Sn3SeTe2 (C2/m) / DFT (r2SCAN) / V/N: 31 Å³ per atom
MgMn2Se2Te (Imm2) / DFT (r2SCAN) (remark: not the ground state) / enthalpy of formation: -1.0 eV per atom
Al<sub>5</sub>Ga<sub>3</sub>Sr<sub>2</sub> (P-4m2, No. 115) / DFT-PBEsol / enthalpy of formation: -0.3 eV per atom
B<sub>6</sub>AsP<sub>3</sub>Sb<sub>2</sub> (P1, No. 1) / hybrid DFT (HSE06) (remark: doubtful: it includes the strain energy of another functional's geometry) / B<sub>3</sub>As<sub>2</sub>Sb–B<sub>3</sub>P<sub>2</sub>Sb mixing energy (Imm2 endmembers as reference): 3.301 meV per atom